First-principles data

Cs2O4U [I4/mmm] (+2.25% biaxial strain in the (001) plane, other dimensions held) was studied in DFT-HSE06, where its calculated E_g^dir equals 3.779 eV.